Calculated properties

Sr2HfPbO6 (space group #25) by PBEsol => hole effective mass mh* harmonically averaged over directions 1.374 m_0
Ruddlesden-Popper Ba2SnO4 (space group I4/mmm), +1.5% biaxial strain in the (001) plane by PBEsol => lowest Γ-point phonon frequency excluding acoustic modes (imaginary reported as negative) 84.79 cm-1
MoSSe (space group #187) by r²SCAN+rVV10 (remark: doubtful: it includes the strain energy of another functional's geometry) => enthalpy of formation -0.88 eV atom⁻¹
Ba2Eu2As2O (space group #64) by PBE+U => net magnetization 2.00 μ_B/atom